Calculated properties

CoPdNi4 in No. 12, ε_[100] = +3%, uniaxial by PET-OMat-S (machine-learned potential) => energy relative to the unstrained cell 4.669 meV/atom, uniaxial stress, positive in tension 4.404 GPa
cubic scandium nitride, +0.75% (110) biaxial strain by OFR2 => energy relative to the unstrained cell 1.684 meV/atom, mean in-plane stress, positive in tension 3.635 GPa
Mg2Mn2S3Se in Cm, +3% uniaxial strain along [001] by SevenNet-0+D3(BJ) (machine-learned potential) => energy relative to the unstrained cell 3.714 meV/atom, uniaxial stress, positive in tension 1.810 GPa
CoSn4 in No. 125, +0.5% (001) biaxial strain by PET-MAD-S 1.6 (machine-learned potential) => energy relative to the unstrained cell 0.613 meV/atom, mean in-plane stress, positive in tension 0.855 GPa